Task: estimate the hybrid DFT (HSE06) result for Cu on Zn's site next to a vacancy of Zn in zinc-blende ZnS (F-43m) (in the lowest form on its migration path) (remark: the pair may not be bound; not checked against measurements).
Answer: minimum principal component of the elastic dipole tensor, charge state -3, Fermi level at the valence band maximum (positive for expansion) -3.7 eV, intermediate principal value of the elastic dipole tensor (positive = expansive) for charge state -3, Fermi level at the VBM -3.7 eV and largest principal elastic dipole component, q = -3, Fermi level referenced to and set at the VBM (positive sign for lattice dilation) -3.6 eV

Task: estimate the ωB97M-V/SMD//B3LYP-D4 result for the aqueous cleavage of the Ti-N bond of Ti(OOH)(OH)2-NHTi(OH)3 (a cluster model of titanium nitride in peroxide) by HO2⁻ (keeping its O-O bond) (3 further explicit waters, etchant at 1 mol/L, an alternative to the lowest path found, a path on which the metal first binds the new group) (remark: this method missed its lab check; the metal has fewer neighbors than in many solids, so may react far more easily than its film; the metal may hold too few waters; ωB97M-V's barriers on metals are below measured ones; forms with a further bridge, which can be much lower, were left out).
Answer: Gibbs free energy barrier at 25 °C (largest rise from the reactants or any preceding minimum) 36.7 kJ/mol

Q: What does ωB97X-D3(BJ) give for an intermediate of the gas-phase ligand exchange Si(CH3)3(N(CH3)2) + SiCl(CH3)3 → SiCl(CH3)2(N(CH3)2) + Si(CH3)4 (singlet, whose only reacting bonds are the old Si-C and the new Si-C)?
A: The r(Si–C) of the scissile bond is 2.00 angstrom, the silicon-carbon bond order from Mayer analysis for the bond that the reaction breaks is 0.79, the r(Si–Cl) of the scissile bond is 3.40 angstrom, the silicon-chlorine bond order from Mayer analysis for the bond that the reaction breaks is 0.08, the Si-Cl bond distance (bond that forms during the reaction) is 3.35 angstrom and the Mayer bond order of the new Si–Cl bond made by the reaction is 0.10.

Q: What does transition-state theory with Eckart tunneling on ωB97M-V//ωB97X-D3(BJ) give for the gas-phase oxidative addition Pt(acac)2 + CH3CH2I → Pt(C2H5)(acac)2I (acac: acetylacetonate) (remark: this method missed its lab check on rates; may be far slower at low pressure; backside and radical paths weren't searched)?
A: The log10 of the fraction of collisions leading to reaction at 100 °C (high-pressure limit) is -29.3, the log10 of the fraction of collisions leading to reaction at 200 °C (high-pressure limit) is -24.2, the log10 of the fraction of collisions leading to reaction at 300 °C (high-pressure limit) is -20.8 and the log10 of the fraction of collisions leading to reaction at 400 °C (high-pressure limit) is -18.4.

Task: estimate the DFT (r2SCAN) result for a Ga atom (bonded to 4 O; to 5 O without the defect; 2.36 Å from the defect) at an O vacancy (charge +2; the missing O was bonded to 3 Ga; nearest metals Ga at 2.4 Å, Ga at 2.7 Å, Ga at 2.8 Å, Ga at 3.0 Å and Ga at 3.0 Å) in Ga₂O₃ (amorphous) (remark: not checked against measurements; a learned potential made the glass; without the cell's charged background, about 0.2 eV higher per unit of positive charge; with the core hole its sign may differ).
Answer: initial-state gallium 1s core-electron binding energy minus its mean value in the film without defects 0.01 eV and initial-state gallium 1s core-electron binding energy minus that of the same atom without the defect 0.12 eV

Task: estimate the DD-PBE0 on HSE06 geometries result for C on O's site next to interstitial Li in alpha-quartz SiO2 (P3221) (charge 0, spin 1/2, about C1 symmetry, nucleus: Si with 3 O at 1.61 to 1.63 Å and 1 C at 1.83 Å, 1.83 Å from the atom with the most spin) (remark: the isotropic part lacks core polarization).
Answer: isotropic ²⁹Si hyperfine parameter A_iso 47.2 MHz and anisotropic part b of the silicon-29 hyperfine interaction (where A∥ = a + 2b) -1.57 MHz

Q: What does PBEsol on HSE06 geometries give for Na_Mg-B_Mg in magnesium oxide (charge -1, spin 1/2, about Cs symmetry, nucleus: O with 1 B at 1.57 Å and 5 Mg at 2.08 to 2.32 Å, 1.57 Å from the atom with the most spin)?
A: The a_iso(¹⁷O) is -75.7 MHz, the electron–nuclear dipolar coupling constant T for ¹⁷O (A∥ = A_iso + 2T) is -4.13 MHz, the eQV_zz/h at the ¹⁷O nucleus is -4.23 MHz and the Voronoi spin population of the atom is 0.037 electrons.

Task: estimate the HISS result for an O vacancy with added N near the interface of amorphous SiO2 on amorphous InGaZnO4 (3.1 Å into the amorphous InGaZnO4 from interface 2) (remark: one site in one model; shallow levels aren't counted; the passivant doesn't stay bonded at the defect; includes a wider rearrangement of the stack; a more oxidized form may be more stable; its depth differs with its charge).
Answer: q(EF = E_VBM), a-InGaZnO₄ 5 e and equilibrium defect charge in the n-type limit, EF = EC of amorphous InGaZnO₄ -1 e

Task: estimate the r²SCAN ΔSCF on r²SCAN+rVV10 geometries result for a C atom (bonded to H and 2 C; one of 3 alike) of intact adsorbed pyridine on clean bixbyite In₂O₃(111) surface (coverage 0.56 per nm²) (remark: not checked against measurements).
Answer: C 1s XPS binding-energy shift relative to C bonded to H and 2 C in pyridine vapour, averaged over 3 such atoms 0.02 eV, initial-state part of the C 1s shift (relative to C bonded to H and 2 C in gaseous pyridine, a mean over 3 such atoms) 1.33 eV and final-state (screening) part of the C 1s shift (relative to C bonded to H and 2 C in gaseous pyridine, a mean over 3 such atoms) -1.31 eV

Task: estimate the rev-vdW-DF2 + harmonic transition-state theory result for outward F diffusion at NiSi₂(111) (Si-terminated) (the most weakly bound atom of an adsorbed layer of 5.9 F atoms/nm² (3 per cell), with the others left on the surface, from its most stable site up to 2.58 Å deep to that on the surface) (remark: not checked against measurements; a whole plane shifted sideways, so it may depend on the slab's size; the saddle leads to a state with another adatom moved).
Answer: log₁₀ rate constant (s⁻¹) at 200 °C 4.5, log₁₀ rate constant (s⁻¹) at 300 °C 5.9 and log₁₀ rate constant (s⁻¹) at 400 °C 6.9

Task: estimate the TASK on r²SCAN+rVV10 geometries result for a shorted FeCAP made of (001)-oriented Pca21 Hf₀.₅Zr₀.₅O₂ and Mo(110) electrodes (8 cation planes thick, ordered alloy, bcc Mo strained to fit the film, abrupt single-domain model, polarization counted from cubic fluorite, with Ti in place of the metal of the electrode's first plane at its top interface) (remark: not checked against measurements; a band edge is near the Fermi level in r2SCAN+rVV10, so carriers may spill into the film; electrons in the film probably pin an interface's barrier; such voltages were far off in lab checks, mostly with the wrong sign).
Answer: top-minus-bottom electron barrier asymmetry at D = 0, expressed as a voltage -1.07 V

Task: estimate the DFT (r2SCAN) result for Mg_B-C_N in hexagonal boron nitride (at the measured lattice, charge 0) (remark: such values missed their lab check).
Answer: N 1s binding energy shift from the defect-free crystal in the initial-state approximation, for one atom 1.9 Å from the defect centre (lower value of 2 site types at this distance) -1.61 eV, initial-state N 1s core-level shift (CLS, binding-energy scale) from pristine bulk for one atom in the shell 1.9 Å from the defect center, higher in value of the shell's 2 site classes -1.30 eV, initial-state contribution to the N 1s XPS binding-energy shift from the pristine crystal, averaged over 2 atoms 2.8 Å from the defect centre -0.30 eV, ΔEB(N 1s) w.r.t. perfect bulk (initial-state approx., 1 atom, 3.1 Å from defect center) 1.23 eV, ΔEB(N 1s) w.r.t. perfect bulk (initial-state approx., 1 atom, 3.3 Å from defect center) 0.20 eV and ΔEB(N 1s) w.r.t. perfect bulk (initial-state approx., 1 atom, 3.4 Å from defect center) 0.17 eV

Q: What does LAK on r²SCAN geometries give for a Zn atom (bonded to 4 O; 2.52 Å from the defect) at interstitial H (charge +1; as a hydroxyl; nearest metals In at 2.5 Å, Zn at 2.5 Å, Zn at 2.5 Å, Ga at 2.8 Å and Zn at 3.1 Å) in InGaZnO₄ (amorphous) (remark: such values missed their lab check; a learned potential made the glass)?
A: The nuclear quadrupole coupling constant C_Q of ⁶⁷Zn is 14.0 MHz.

Q: What does r²SCAN on r²SCAN+rVV10 geometries give for a C atom (bonded to H and 3 F) of intact adsorbed CHF3 on bare monoclinic-phase HfO₂ (1̄11) substrate (coverage 0.76 per nm²)?
A: The ground-state Bader charge of C is 1.72 e.

Q: What does hybrid DFT (HSE06) give for the Se_C defect in cubic diamond (carbon) (net spin 1 μB at charge +1 and 0 μB at charge 0)?
A: The E(1+/0) - E_VBM is 3.86 eV and the E_CBM - E(1+/0) is 1.43 eV.

Q: What does DFT-PBEsol give for polar orthorhombic (Pca21) Hf₀.₅Zr₀.₅O₂ with Mg on 6.25% of the cation sites and compensating vacancies on 3.12% of the O sites (clamped to the polar phase's (111) plane at 0% biaxial strain, in its own lowest orientation, one quasi-random Hf15Zr15Mg2O62 cell) (remark: not checked against measurements)?
A: The shortest pseudocubic lattice parameter is 5.046 angstrom, the median of the three pseudocubic lattice parameters is 5.058 angstrom and the longest edge of the pseudocubic cell is 5.224 angstrom.

Q: What does hybrid DFT (HSE06) give for Zn_Al-Mg_Al in corundum (alumina) (in its lowest form at each charge) (remark: the supercell may bias an open shell's anisotropy; its two charges lie on unlike sites or axes; not checked against measurements)?
A: The thermodynamic transition level ε(0/-1) relative to the valence band maximum at a hydrostatic volumetric strain of -1.5% is 0.934 eV, the thermodynamic transition level ε(0/-1) relative to the valence band maximum at a hydrostatic volumetric strain of +1.5% is 0.930 eV, the thermodynamic transition level ε(0/-1) relative to the valence band maximum under -2% biaxial strain in the (001) plane is 0.942 eV, the thermodynamic transition level ε(0/-1) relative to the valence band maximum under +2% biaxial strain in the (001) plane is 0.711 eV, the CTL (0/-1) from the valence band edge at -1% strain, [100] uniaxial loading, most favourable orientation is 0.947 eV and the CTL (0/-1) from the valence band edge at +1% strain, [100] uniaxial loading, most favourable orientation is 0.892 eV.

Q: What does r²SCAN+rVV10 give for one H2 molecule in amorphous phase of SnO₂ (at one cell's bottleneck, in a ring of 4 Sn and 4 O atoms, centred 1.6 Å from the nearest atom of the undisturbed glass, closest contact H to O 1.79 Å) (remark: not checked against measurements; a learned potential made the glass; for the intact gas, which may also react with the glass)?
A: The Ea for permeation (highest transition state on the easiest route through the glass vs. the free gas) is 3.00 eV, the bottleneck energy of the easiest diffusion path through the glass, relative to the most stable site is 3.15 eV and the ΔE_ZPE for the barrier to permeation is 0.21 eV.

Task: estimate the DD-RSH-CAM result for the Pt_Zr defect in ordered Hf₀.₅Zr₀.₅O₂ (P1̄, #2) (an ordered alloy).
Answer: closest platinum–oxygen distance, charge state -2 1.96 angstrom, Pt off-site displacement, q = -2 0.85 angstrom, closest platinum–oxygen distance, charge state -4 1.92 angstrom and Pt off-site displacement, q = -4 1.41 angstrom

Q: What does PBEsol ΔSCF on r²SCAN+rVV10 geometries give for a C atom (in C8H13Pt; bonded to H and 2 C, and to 2 Ta of the surface) of reacted Pt(MeCp)Me3 (split into C8H13Pt (on Ta) and CH3 (on Ta)) on clean Ta(110) surface (coverage 0.81 per nm²) (remark: not checked against measurements; other products may be lower)?
A: The core-level C 1s binding-energy shift (relative to C bonded to H, 2 C and Pt in gaseous Pt(MeCp)Me3, C-C 1.43 Å, C-Pt 2.33 Å, after adding the adsorbate-free surface's work function) is -1.03 eV.

Q: What does r²SCAN with half a core hole give for an O atom (neighbours Ga at 1.83 Å (which has 4 O), Zn at 1.90 Å (4 O), In at 2.11 Å (6 O)) in amorphous In-Ga-Zn oxide (In:Ga:Zn = 2:1:1) (defect-free, quenched sample 7, 1 eV broadening, energy scale calibrated to ZnO's measured peak) (remark: such values missed their lab check; a learned potential made the glass)?
A: The O K-edge absorption onset at a cross section of 0.25 Mb is 532.20 eV, the spectral centroid Ec of the oxygen K-edge absorption in the range 528 to 548 eV is 539.15 eV and the energy of the absorption maximum in the single-peaked O K-edge spectrum is 538.4 eV.

Task: estimate the PBEsol ΔSCF on r²SCAN geometries result for an O atom (bonded to 3 W at 2.01 to 2.19 Å; 3.2 Å from the defect's centre; 1.1 Å outside the electrode's outer plane) at La on Hf's site (2.7 Å into the monoclinic HfO2(010) from the electrode's outer plane) in a stack of monoclinic HfO2(010) between W(110) electrodes with 5.6 more O per nm² (remark: atoms' shifts narrowly missed their lab check; one small model of the interface; includes a wider rearrangement of the stack; atoms move off their sites; the oxide's binding energies are probably too high).
Answer: O 1s CEBE (zero at EF, scale calibrated to one measured line) 530.84 eV

Q: What does DD-PBE0 on HSE06 geometries give for Sn_Si-Se_Si in silicon (charge +1, spin 1/2, about C3v symmetry) (remark: probably depends on the cell's size)?
A: The spin population summed over all Se atoms is 0.03 electrons, the spin population summed over all Si atoms is 0.91 electrons and the spin population summed over all Sn atoms is 0.06 electrons.

Q: What does DFT (r2SCAN) give for the F_O defect in a-Ga-Zn-O (Ga/Zn = 1/2) (at an O site originally bonded to Ga at 1.89 Å, Ga at 1.95 Å, Zn at 2.09 Å, Zn at 2.15 Å, Fermi level at the conduction band minimum, against ½F2 and ½O2) (remark: a learned potential made the glass; not checked against measurements; one site in one model; may include the glass's own relaxation)?
A: The defect formation energy, q = +1 is -0.69 eV and the defect formation energy, q = -1 is 0.12 eV.